When WTiO₄ (space group I4₁md, tetragonal) ((001) plane strained biaxially by +1.6%) is calculated with r²SCAN, the lattice constant a is 6.832 Å, the lattice constant c is 5.708 Å, the density is 7.373 g/cm³, the mean distance to the nearest neighbour is 1.978 Å, the shortest distance from Ti to its first shell of neighbours is 1.976 Å and the longest distance from Ti to its first shell of neighbours is 2.097 Å. When InPd6Te (space group P4/mmm) is calculated with r²SCAN, the lattice constant a is 4.017 Å, the lattice constant c is 8.081 Å, the density is 11.22 g/cm³, the mean distance to the nearest neighbour is 2.836 Å, the shortest distance from Pd to its first shell of neighbours is 2.834 Å and the longest distance from Pd to its first shell of neighbours is 2.864 Å. When Y₂OsPt₃Si₄ (space group P4̄m2, tetragonal) ((001) plane strained biaxially by +2.4%) is calculated with r²SCAN, the lattice constant a is 4.226 Å, the lattice constant c is 9.705 Å, the density is 10.21 g/cm³, the mean distance to the nearest neighbour is 2.571 Å, the shortest distance from Si to its first shell of neighbours is 2.398 Å and the longest distance from Si to its first shell of neighbours is 2.459 Å. We ran r²SCAN on CaTiPt₆ (space group P4/mmm, tetragonal) and found that its lattice constant a is 3.996 Å, its lattice constant c is 7.983 Å, its density is 16.39 g/cm³ and its mean distance to the nearest neighbour is 2.757 Å. When SrPbZn2O2S2 (space group P3m1) is calculated with rev-vdW-DF2, the lattice constant a is 3.873 Å, the lattice constant c is 11.93 Å, the density is 5.588 g/cm³ and the mean distance to the nearest neighbour is 2.163 Å. When Mg₂Ni₁₀As₃P (space group C2, monoclinic) ((010) plane strained biaxially by +1.5%) is calculated with r²SCAN, the lattice constant a is 7.561 Å, the lattice constant b is 8.813 Å, the lattice constant c is 7.113 Å, the density is 7.080 g/cm³, the mean distance to the nearest neighbour is 2.303 Å and the shortest distance from Ni to its first shell of neighbours is 2.178 Å. We ran r²SCAN on Cu₂CoAl₄ (space group P4/mmm, tetragonal) and found that its lattice constant a is 4.063 Å, its lattice constant c is 5.757 Å, its density is 5.135 g/cm³ and its mean distance to the nearest neighbour is 2.483 Å. We ran HSE06 on Mg₂Hg₃ZnS₆ (space group P3m1, trigonal) and found that its lattice constant a is 4.075 Å, its lattice constant c is 19.93 Å, its density is 5.262 g/cm³, its mean distance to the nearest neighbour is 2.467 Å, its shortest distance from Hg to its first shell of neighbours is 2.539 Å and its longest distance from Hg to its first shell of neighbours is 2.555 Å.